At the RPBE + harmonic transition-state theory on rescaled r2SCAN geometries and vibrations level, He diffusing interstitially in cubic titanium nitride (TiN) (space group Fm-3m, No. 225) (remark: not checked against measurements; most of the impurity would be trapped at vacancies, so a measured diffusivity would be lower) shows a log10 of the diffusivity in m²/s (100 °C) of -15.6, a log10 of the diffusivity in m²/s (400 °C) of -11.4, a log10 of the diffusivity in m²/s (800 °C) of -9.4, an activation energy of diffusion (Arrhenius slope at 400 °C) of 0.70 eV and a log10 of the diffusion prefactor D0 in m²/s (400 °C) of -6.1. According to PBEsol + harmonic transition-state theory on rescaled r2SCAN geometries and vibrations, S diffusing interstitially in orthorhombic titanium disilicide (TiSi2) (space group Fddd, No. 70) (sulfur resides on the site of the silicon atom it pushes out, cell with a shortest and c longest, [100] direction, the slowest) (remark: not checked against measurements; most of the impurity would be trapped at vacancies, so a measured diffusivity would be lower) has a log10 of the diffusivity in m²/s (100 °C) of -20.5, a log10 of the diffusivity in m²/s (400 °C) of -14.4, a log10 of the diffusivity in m²/s (800 °C) of -11.6, an activation energy of diffusion (Arrhenius slope at 400 °C) of 1.02 eV and a log10 of the diffusion prefactor D0 in m²/s (400 °C) of -6.8. According to PBEsol + harmonic transition-state theory on rescaled r2SCAN geometries and vibrations, B diffusing interstitially in tetragonal copper dialuminide (CuAl2) (space group I4/mcm, No. 140) (along [001], the fastest diffusion direction) (remark: not checked against measurements) has a log10 of the diffusivity in m²/s (100 °C) of -10.7, a log10 of the diffusivity in m²/s (400 °C) of -9.0, a log10 of the diffusivity in m²/s (800 °C) of -8.2, an activation energy of diffusion (Arrhenius slope at 400 °C) of 0.29 eV and a log10 of the diffusion prefactor D0 in m²/s (400 °C) of -6.8. At the PBEsol + harmonic transition-state theory on rescaled r2SCAN geometries and vibrations level, N diffusing interstitially in hexagonal palladium silicide (Pd2Si) (space group P-62m, No. 189) (along the slowest direction, in the (001) plane) (remark: not checked against measurements; one saddle of the network is mostly a move of host atoms, with an assumed prefactor) shows a log10 of the diffusivity in m²/s (100 °C) of -29.7, a log10 of the diffusivity in m²/s (400 °C) of -19.6, a log10 of the diffusivity in m²/s (800 °C) of -14.9, an activation energy of diffusion (Arrhenius slope at 400 °C) of 1.69 eV and a log10 of the diffusion prefactor D0 in m²/s (400 °C) of -6.9. According to r2SCAN + harmonic transition-state theory, Cl diffusing interstitially in tetragonal titanium trialuminide (TiAl3) (space group I4/mmm, No. 139) (in the (001) plane, along the fastest axis) (remark: not checked against measurements; most of the impurity would be trapped at vacancies, so a measured diffusivity would be lower) has a log10 of the diffusivity in m²/s (100 °C) of -10.4, a log10 of the diffusivity in m²/s (400 °C) of -8.6, a log10 of the diffusivity in m²/s (800 °C) of -7.8, an activation energy of diffusion (Arrhenius slope at 400 °C) of 0.29 eV and a log10 of the diffusion prefactor D0 in m²/s (400 °C) of -6.5. According to PBEsol + harmonic transition-state theory on rescaled r2SCAN geometries and vibrations, O diffusing interstitially in hexagonal tantalum nitride (TaN) (space group P-62m, No. 189) (via kick-out of N by O, along the slowest diffusion direction, in the (001) plane) (remark: not checked against measurements; a lower path may have been missed) has a log10 of the diffusivity in m²/s (100 °C) of -69.9, a log10 of the diffusivity in m²/s (400 °C) of -41.2, a log10 of the diffusivity in m²/s (800 °C) of -28.0, an activation energy of diffusion (Arrhenius slope at 400 °C) of 4.77 eV and a log10 of the diffusion prefactor D0 in m²/s (400 °C) of -5.6. At the PBEsol + harmonic transition-state theory on rescaled r2SCAN geometries and vibrations level, H migration by the interstitial mechanism in NiSi (space group Pnma) (no tunneling, in the fastest direction, along [010]) (remark: not checked against measurements) shows a log10 of the diffusivity in m²/s (100 °C) of -11.4, a log10 of the diffusivity in m²/s (400 °C) of -9.0, a log10 of the diffusivity in m²/s (800 °C) of -7.9, an activation energy of diffusion (Arrhenius slope at 400 °C) of 0.40 eV and a log10 of the diffusion prefactor D0 in m²/s (400 °C) of -6.0. According to r2SCAN+rVV10 + harmonic transition-state theory on rescaled r2SCAN geometries and vibrations, N diffusing interstitially in cubic vanadium (V) (space group Im-3m, No. 229) (remark: the same calculation in r2SCAN missed its lab check on diffusivities; run without spin, though r2SCAN would give the crystal moments) has a log10 of the diffusivity in m²/s (100 °C) of -26.9, a log10 of the diffusivity in m²/s (400 °C) of -17.9, a log10 of the diffusivity in m²/s (800 °C) of -13.7, an activation energy of diffusion (Arrhenius slope at 400 °C) of 1.50 eV and a log10 of the diffusion prefactor D0 in m²/s (400 °C) of -6.6. According to r2SCAN + harmonic transition-state theory, H diffusing interstitially in cubic copper (Cu) (space group Fm-3m, No. 225) (excl. tunneling effects) (remark: this method missed its lab check on activation energies) has a log10 of the diffusivity in m²/s (100 °C) of -11.9, a log10 of the diffusivity in m²/s (400 °C) of -9.4, a log10 of the diffusivity in m²/s (800 °C) of -8.2, an activation energy of diffusion (Arrhenius slope at 400 °C) of 0.42 eV and a log10 of the diffusion prefactor D0 in m²/s (400 °C) of -6.2. According to PBEsol + harmonic transition-state theory on rescaled r2SCAN geometries and vibrations, O diffusing interstitially in orthorhombic dinickel silicide (Ni2Si) (space group Pnma, No. 62) (transport along [001], the axis of lowest mobility) (remark: not checked against measurements) has a log10 of the diffusivity in m²/s (100 °C) of -23.7, a log10 of the diffusivity in m²/s (400 °C) of -16.2, a log10 of the diffusivity in m²/s (800 °C) of -12.7, an activation energy of diffusion (Arrhenius slope at 400 °C) of 1.26 eV and a log10 of the diffusion prefactor D0 in m²/s (400 °C) of -6.7. According to r2SCAN+rVV10 + harmonic transition-state theory on rescaled r2SCAN geometries and vibrations, O diffusing interstitially in tetragonal Ru2Al3 (space group I4/mmm, No. 139) (transport along [001], the axis of lowest mobility) (remark: not checked against measurements) has a log10 of the diffusivity in m²/s (100 °C) of -39.5, a log10 of the diffusivity in m²/s (400 °C) of -24.6, a log10 of the diffusivity in m²/s (800 °C) of -17.6, an activation energy of diffusion (Arrhenius slope at 400 °C) of 2.48 eV and a log10 of the diffusion prefactor D0 in m²/s (400 °C) of -6.0. According to RPBE + harmonic transition-state theory on rescaled r2SCAN geometries and vibrations, O diffusing interstitially in cubic niobium (Nb) (space group Im-3m, No. 229) (remark: the same calculation in r2SCAN missed its lab check on diffusivities) has a log10 of the diffusivity in m²/s (100 °C) of -19.7, a log10 of the diffusivity in m²/s (400 °C) of -14.0, a log10 of the diffusivity in m²/s (800 °C) of -11.3, an activation energy of diffusion (Arrhenius slope at 400 °C) of 0.96 eV and a log10 of the diffusion prefactor D0 in m²/s (400 °C) of -6.8. According to RPBE + harmonic transition-state theory on rescaled r2SCAN geometries and vibrations, H diffusing interstitially in cubic purple plague (AuAl2) (space group Fm-3m, No. 225) (excl. tunneling effects) (remark: not checked against measurements; rough, as the barrier is comparable to kT) has a log10 of the diffusivity in m²/s (100 °C) of -8.0, a log10 of the diffusivity in m²/s (400 °C) of -7.8, a log10 of the diffusivity in m²/s (800 °C) of -7.8, an activation energy of diffusion (Arrhenius slope at 400 °C) of 0.03 eV and a log10 of the diffusion prefactor D0 in m²/s (400 °C) of -7.6. According to r2SCAN+rVV10 + harmonic transition-state theory on rescaled r2SCAN geometries and vibrations, F migration by the interstitial mechanism in TiAl (space group P4/mmm) (in the fastest direction, along [001]) (remark: not checked against measurements; run without spin, though r2SCAN would give the crystal moments) has a log10 of the diffusivity in m²/s (100 °C) of -15.6, a log10 of the diffusivity in m²/s (400 °C) of -11.3, a log10 of the diffusivity in m²/s (800 °C) of -9.3, an activation energy of diffusion (Arrhenius slope at 400 °C) of 0.71 eV and a log10 of the diffusion prefactor D0 in m²/s (400 °C) of -6.0. According to r2SCAN + harmonic transition-state theory, an added oxygen atom in amorphous W2C (averaged over the simulated samples, no tunneling contribution) (remark: not checked against measurements; an unconverged hop may be higher; for H in metallic glasses such barriers are mostly above the measured ones; a learned potential made the glass; may be off by several orders of magnitude) has a log10 of the diffusivity in m²/s (25 °C) of -48.3, a log10 of the diffusivity in m²/s (100 °C) of -39.9 and a log10 of the diffusivity in m²/s (400 °C) of -25.1. According to r2SCAN + harmonic transition-state theory, H diffusing interstitially in cubic trimolybdenum silicide (Mo3Si) (space group Pm-3n, No. 223) (excl. tunneling effects) (remark: not checked against measurements) has a log10 of the diffusivity in m²/s (100 °C) of -10.2, a log10 of the diffusivity in m²/s (400 °C) of -8.6, a log10 of the diffusivity in m²/s (800 °C) of -7.9, an activation energy of diffusion (Arrhenius slope at 400 °C) of 0.26 eV and a log10 of the diffusion prefactor D0 in m²/s (400 °C) of -6.6. At the PBEsol + harmonic transition-state theory on rescaled r2SCAN geometries and vibrations level, B diffusing interstitially in hexagonal Ti2AlC (space group P63/mmc, No. 194) (transport along [001], the axis of lowest mobility) (remark: not checked against measurements) shows a log10 of the diffusivity in m²/s (100 °C) of -44.0, a log10 of the diffusivity in m²/s (400 °C) of -27.0, a log10 of the diffusivity in m²/s (800 °C) of -19.2, an activation energy of diffusion (Arrhenius slope at 400 °C) of 2.81 eV and a log10 of the diffusion prefactor D0 in m²/s (400 °C) of -6.0. At the r2SCAN + harmonic transition-state theory level, Cl migration by the interstitial mechanism in OsAl (space group Pm-3m) (remark: not checked against measurements; the small cell strains the saddle, raising its energy; the barrier differs much at the rougher settings that chose the path; most of the impurity would be trapped at vacancies, so a measured diffusivity would be lower) shows a log10 of the diffusivity in m²/s (100 °C) of -20.5, a log10 of the diffusivity in m²/s (400 °C) of -14.2, a log10 of the diffusivity in m²/s (800 °C) of -11.3, an activation energy of diffusion (Arrhenius slope at 400 °C) of 1.05 eV and a log10 of the diffusion prefactor D0 in m²/s (400 °C) of -6.4. At the PBEsol + harmonic transition-state theory on rescaled RPBE geometries and vibrations level, H migration by the interstitial mechanism in Ni (space group Fm-3m) (ferromagnetic, no tunneling) (remark: the same calculation in RPBE missed its lab check on activation energies) shows a log10 of the diffusivity in m²/s (100 °C) of -13.5, a log10 of the diffusivity in m²/s (400 °C) of -10.2, a log10 of the diffusivity in m²/s (800 °C) of -8.8, an activation energy of diffusion (Arrhenius slope at 400 °C) of 0.53 eV and a log10 of the diffusion prefactor D0 in m²/s (400 °C) of -6.3. At the r2SCAN+rVV10 + harmonic transition-state theory on rescaled r2SCAN geometries and vibrations level, O diffusing interstitially in cubic palladium (Pd) (space group Fm-3m, No. 225) (remark: the same calculation in r2SCAN missed its lab check on diffusivities; run without spin, though r2SCAN would give the crystal moments) shows a log10 of the diffusivity in m²/s (100 °C) of -16.7, a log10 of the diffusivity in m²/s (400 °C) of -12.1, a log10 of the diffusivity in m²/s (800 °C) of -9.9, an activation energy of diffusion (Arrhenius slope at 400 °C) of 0.77 eV and a log10 of the diffusion prefactor D0 in m²/s (400 °C) of -6.3. At the r2SCAN + harmonic transition-state theory level, I diffusing interstitially in cubic rhodium (Rh) (space group Fm-3m, No. 225) (along the migration path, I displaces a host Rh atom and occupies its site) (remark: not checked against measurements; the small cell strains the interstitial, raising its energy; the small cell strains the saddle, raising its energy; one saddle of the network is mostly a move of host atoms, with an assumed prefactor; the barrier differs much at the rougher settings that chose the path; most of the impurity would be trapped at vacancies, so a measured diffusivity would be lower) shows a log10 of the diffusivity in m²/s (100 °C) of -17.7, a log10 of the diffusivity in m²/s (400 °C) of -12.7, a log10 of the diffusivity in m²/s (800 °C) of -10.4, an activation energy of diffusion (Arrhenius slope at 400 °C) of 0.83 eV and a log10 of the diffusion prefactor D0 in m²/s (400 °C) of -6.5. According to PBEsol + harmonic transition-state theory on rescaled r2SCAN geometries and vibrations, F migration by the interstitial mechanism in Ti2N (space group P42/mnm) (in the fastest direction, along [001]) (remark: not checked against measurements) has a log10 of the diffusivity in m²/s (100 °C) of -9.2, a log10 of the diffusivity in m²/s (400 °C) of -8.3, a log10 of the diffusivity in m²/s (800 °C) of -7.9, an activation energy of diffusion (Arrhenius slope at 400 °C) of 0.15 eV and a log10 of the diffusion prefactor D0 in m²/s (400 °C) of -7.2. At the r2SCAN+rVV10 + harmonic transition-state theory on rescaled r2SCAN geometries and vibrations level, H migration by the interstitial mechanism in ScAl (space group Pm-3m) (no tunneling) (remark: not checked against measurements) shows a log10 of the diffusivity in m²/s (100 °C) of -10.5, a log10 of the diffusivity in m²/s (400 °C) of -8.5, a log10 of the diffusivity in m²/s (800 °C) of -7.6, an activation energy of diffusion (Arrhenius slope at 400 °C) of 0.32 eV and a log10 of the diffusion prefactor D0 in m²/s (400 °C) of -6.1. According to r2SCAN + harmonic transition-state theory, H migration by the interstitial mechanism in Ta (space group Im-3m) (no tunneling) (remark: this method missed its lab check on activation energies) has a log10 of the diffusivity in m²/s (100 °C) of -9.1, a log10 of the diffusivity in m²/s (400 °C) of -8.1, a log10 of the diffusivity in m²/s (800 °C) of -7.5, an activation energy of diffusion (Arrhenius slope at 400 °C) of 0.19 eV and a log10 of the diffusion prefactor D0 in m²/s (400 °C) of -6.7.